1. Ga3AlP4 in P-43m, Sb on Ga's site, an ordered alloy: DD-RSH-CAM 0–0 transition energy for hole capture starting from charge state +1 1.23 eV, E_rel (h⁺ capture at q = +1) 0.22 eV, mean phonon energy ħω for hole capture at q = +1 39 meV, Huang–Rhys factor S (lower bound, hole capture, q = +1) 5.7, classical hole capture barrier (q = +1) 1.14 eV, vertical emission energy for radiative hole capture by the +1 state 1.00 eV
2. reaction SiCl4* → SiCl3* + Cl* on Si-terminated PtSi(011) (axes b < a < c) precovered with 5.1 Cl per nm², slab area 1.58 × 10⁻¹⁴ cm² per cell: rev-vdW-DF2 (remark: this method missed its lab check on clean surfaces' barriers; the barrier may be too high, as the path starts above the reactants' lowest state; the layer rearranges into a higher form than its reference, and a lower one may exist) forward activation barrier from the adsorbed reactant 1.91 eV, apparent activation barrier, referenced to the gas-phase reactant 1.65 eV, TS energy shift, covered minus clean surface, gas-referenced 1.52 eV
3. BHI2/Mo(111): r²SCAN+rVV10//rev-vdW-DF2 (remark: the same calculation in rev-vdW-DF2 missed its lab check; some starts fell apart, so it may be short-lived) surface binding energy of the adsorbate, Eb (negative if bound) -1.52 eV, formation energy w.r.t. HI(g) + BH3(g) + H2(g) -2.78 eV
4. Ti(0001) with its terrace covered by 3.4 Cl per nm², etch step *TiCl2 + *Cl → TiCl3(g) (the Ti is an adatom, and takes Cl from the terrace), periodic surface cell, 1.19 nm² in area: r²SCAN+rVV10 (remark: not checked against measurements; r2SCAN+rVV10's magnetism here may be an artefact; the open-shell product is less sure) E_rxn to the isolated products 4.98 eV, desorption energy of the volatile product 4.59 eV, desorption energy of the gaseous product from its lowest adsorbed form found 4.68 eV
5. bare NiO(100), ligand transfer O* + SOCl2 → O-SOCl* + Cl*, which hands Cl to a top Ni atom (originally bonded to 5 O), 1.38 nm² cell: RPBE//r²SCAN+rVV10 (remark: not checked against measurements; a higher saddle may lie on the way; the saddle covers only a later part of the step; the saddle may be that of another motion) apparent activation barrier relative to the separated reactants -0.13 eV
6. HfO2 (amorphous, 6.7 surface OH per nm²), C atom (in a molecule with no bond to the surface; bonded to 3 C and Ru; one of 2 alike) of intact adsorbed Ru(EtCp)2, adsorption density 0.84 nm⁻²: HSE06 ΔSCF on r²SCAN+rVV10 geometries (remark: not checked against measurements; one small patch, and a learned potential made the glass) core-level C 1s binding-energy shift (relative to C bonded to 3 C and Ru in gaseous Ru(EtCp)2) -0.67 eV
7. amorphous Ga-Zn oxide (Ga:Zn = 5:1), O atom (bonded to 4 Ga; to 3 Ga without the defect; 3.07 Å from the defect) at an O vacancy (charge 0; the missing O was bonded to 3 Ga and 1 Zn; nearest metals Ga at 1.6 Å, Ga at 1.8 Å, Ga at 2.1 Å, Zn at 2.7 Å and Ga at 3.5 Å): HSE06 on r²SCAN geometries (remark: such values missed their lab check; a learned potential made the glass; the sign means little, as η is near 1) oxygen-17 quadrupolar coupling C_Q 2.52 MHz
8. zinc monoselenide in No. 216, fully relaxed (111)[11-2] shear deformation: r2SCAN bond distance r_Zn–Se (bond with the largest elongation, shear strain 59.5%) 2.649 Å
9. Pca2₁ ZrO2 with 6.25% Tm on cation sites, compensated by vacancies on 1.56% of O sites, stress-free cell, one SQS of composition Zr30Tm2O63, uniform +P to -P reversal, polar ↔ spacer layers: r²SCAN+rVV10 average relative displacement of anions and cations on polarization reversal 0.529 Å, effective charge of an anion over its travel -1.97 e
10. wurtzite GaN in P63mc, Mg on Ga's site next to S on N's site, in its lowest form at each charge: r2SCAN (remark: not checked against measurements) relaxation volume of the defect with charge 0 14.3 Å3, formation energy sensitivity to equibiaxial tensile strain in the (001) plane for the defect with charge 0, ∂E_form/∂ε -310 meV/%, formation energy change per unit tensile strain under [100] uniaxial stress, defect charge 0 -105 meV/%
11. MoSi2 in I4/mmm, B migration by the interstitial mechanism: r²SCAN+rVV10 on rescaled r²SCAN geometries (remark: not checked against measurements) migration energy for three-dimensional diffusion excluding zero-point energy 2.75 eV, activation energy for three-dimensional migration including r2SCAN zero-point energy 2.70 eV
12. wet-etch step in which aqueous OH⁻ and N(CH3)4⁺ together break the Ge-Si bond of the SiGe model Ge(SiH3)2(OH)-SiH3, reactants plus 3 explicit H2O, preformed etchant complex conc. 1 M, associative mechanism: ωB97M-V/SMD//B3LYP-D4 (remark: this method missed its lab check; the change with temperature is unreliable; ωB97M-V's barriers for Ge and SiGe are far above those from measured etch rates) Δ‡G at 80 °C (greatest increase from the reactants or any preceding local minimum) 94.9 kJ/mol, decadic logarithm of the Eyring–Polanyi rate per bond in s⁻¹ at 80 °C with the pre-formed etchant complex at 1 mol dm⁻³ -1.2
13. hydrogen-terminated germanium (110) with one Ge-H bond per top-layer atom, etch step (*Ge)(*GeH)2GeF + H2O(g) → (*GeH)2GeF(OH) + *GeH (H2O breaking the Ge-Ge back bond), simulation box with 1.36 nm² in-plane area: r²SCAN+rVV10 (remark: not checked against measurements) pre-reaction adsorption energy (negative = favorable) -0.32 eV, reaction energy ΔEr (product relative to isolated reactants) 0.27 eV
14. otherwise hydrogen-covered silicon (110) face, band of the bend of SiH bonded to three Si (2 modes per cell) beside the reacting site before the step H2O(g) → OH* + H* (at two bonded surface atoms (bare Si and bare Si)), computational cell 1.3 nm² in area: rev-vdW-DF2 (remark: not checked against measurements) infrared intensity per cell for polarization perpendicular to the surface 1.2 km/mol
15. cyclo[C(CH2CH3)(SiCl3)CHCHCHCH]* + * → cyclo[C(CH2CH3)(SiCl2)CHCHCHCH]* + Cl* on Ni/Si-terminated NiSi(010), Miller indices referred to axes with b < a < c: harmonic transition-state theory on RPBE//rev-vdW-DF2 (remark: may include a sideways shift of the top layer, which this method favours) log10 of the forward rate constant in s⁻¹ at 200 °C -4.3, log10 of the forward rate constant in s⁻¹ at 300 °C -1.3, log10 of the forward rate constant in s⁻¹ at 400 °C 0.9, log10 of the reverse rate constant in s⁻¹ at 300 °C, per site at unit coverages -9.7, log10 γ at 300 °C, γ = reaction probability per gas-surface collision -17.9
16. the aqueous cleavage of the Nb-N bond of NbO(OH)2-NHNbO(OH)2 (a cluster model of the oxidised surface of a nitride of Nb) by HF2⁻, 3 further explicit waters, etchant at 1 mol/L, a path on which the metal first binds the new group: ωB97M-V/C-PCM//B3LYP-D4 (remark: this method missed its lab check; the change with temperature is unreliable; the vibrations don't confirm a saddle; the metal has fewer neighbors than in many solids, so may react far more easily than its film; the metal may hold too few waters; ωB97M-V's barriers on metals are below measured ones; forms with a further bridge, which can be much lower, were left out) decadic logarithm of the Eyring–Polanyi rate per bond in s⁻¹ at 80 °C with etchant at 1 mol dm⁻³ 7.6
17. an O vacancy near the interface of amorphous SiO2 on monolayer MoS2, 3.2 Å into the amorphous SiO2 from interface 2, at a site bonded to 2 Si: r²SCAN+rVV10 (remark: one site in one model; shallow levels aren't counted) stable charge state across the band gap of monolayer MoS2 0.00 e
18. zinc blende gallium monoarsenide in No. 216, N-Si pair (N_{As}–Si_{As}), charge -1, Cs symmetry, local vibrational mode: the 5th highest of 6, mainly a stretch of Ga-Si: r2SCAN harmonic vibrational frequency shift on substituting ³⁰Si for the defect's ²⁸Si -9.8 cm-1
19. oxidative addition reaction [Ir(cod)(acac)] + CH3OH → [IrH(CH3O)(cod)(acac)] in the gas phase, acac: acetylacetonate, cod: 1,5-cyclooctadiene: r²SCAN-D4//ωB97X-D3(BJ) (remark: the same calculation in ωB97M-V missed its lab check on transition metals' reaction enthalpies; a species has a lower, rearranged form) ΔHr(T = 298 K) 14.9 kJ/mol
20. bimolecular gas-phase addition step SiH2Cl2 + MoOCl3 → Mo(SiH2ClO)Cl4: ωB97X-D3(BJ) Si···Cl distance for the cleaved bond in the product 4.90 Å, Mayer's bond order for the ruptured silicon-chlorine bond in the reaction product 0.00, d(Mo–Cl) of the new bond in the product 2.24 Å, Mo-Cl Mayer BO (bond formed, product) 1.13, d(Si–O) of the new bond in the product 1.68 Å, Si-O Mayer BO (bond formed, product) 0.93
21. gaseous TaCl3(NEtMe), name: trichloro(ethylmethylamido)tantalum: binary-encounter-Bethe (BEB) theory on G0W0 levels//ωB97X-D3(BJ) (remark: not checked against measurements) Maxwellian electron-impact ionization rate coefficient at Te = 2 eV 9e-16 m³/s, Maxwellian electron-impact ionization rate coefficient at Te = 3 eV 6.2e-15 m³/s, Maxwellian electron-impact ionization rate coefficient at Te = 5 eV 3.8e-14 m³/s, Maxwellian electron-impact ionization rate coefficient at Te = 10 eV 1.9e-13 m³/s
22. hafnium zirconate in No. 7, substitutional Fe impurity at the Hf site (Fe_{Hf}), polar orthorhombic phase, Hf and Zr in alternate (001) planes, charge +1, spin 5/2, about C1 symmetry, nucleus: O with 1 Fe at 1.86 Å and 2 Zr at 2.10 to 2.25 Å, 1.86 Å from the atom with the most spin: HSE06 (remark: a lower, rearranged state exists) ¹⁷O principal hyperfine coupling constant (smallest in magnitude) -0.43 MHz, oxygen-17 hyperfine interaction tensor eigenvalue with the middle absolute value -8.97 MHz, ¹⁷O principal hyperfine coupling constant (largest in magnitude) -9.46 MHz, A_iso^core(¹⁷O) 0.95 MHz
23. Pt(111)/Pca2_1-Hf0.5Zr0.5O2(111)/Pt(111) junction in short circuit, 6 cation planes thick, ordered alloy, fcc Pt strained to fit the film, abrupt single-domain model, polarization counted from cubic fluorite, with 1/2 O added for each outermost cation at its top interface, polarized away from the top interface: r²SCAN+rVV10 (remark: not checked against measurements; an electrode reconstructed) out-of-plane polarization change ΔPz from cubic fluorite to the film-center structure at zero field 23.3 μC/cm², dielectric displacement at the film centre 20.8 μC/cm², εzz at the film center (relative to bulk at the same in-plane lattice) 0.1 %
24. free-standing (101) slab of tetragonal (P42/nmc) Hf0.5Zr0.5O2 with 6 cation layers, indexed on a 3.6 × 3.6 × 5.2 Å cell, Hf and Zr in alternate planes, 1×2 cell, bare, doped with 1 Si for Hf per 90 Å² cell, dopants in the second cation layer at the face with the lower vacuum level before doping: one-shot HSE06 on r²SCAN+rVV10 orbitals and geometries (remark: not checked against measurements; the k-mesh can miss a band edge) ionisation energy at the face with the higher vacuum level before doping 7.92 eV, ionization energy of the face with the lower pre-doping vacuum level 7.69 eV, EA of the face with the higher vacuum level before doping 2.22 eV, χ, face with the lower vacuum level pre-doping 1.99 eV, calculated electronic band gap (counting any surface states) 5.7 eV